Calculations on hydrogen in an interstitial position next to antisite arsenic on the gallium sublattice in gallium arsenide GaAs (charge +1, C3v symmetry) with DFT (r2SCAN) yield a H–As bond length at the defect (64-site supercell, single k-point) of 1.532 Å and a net spin magnetic moment of 0 μ_B.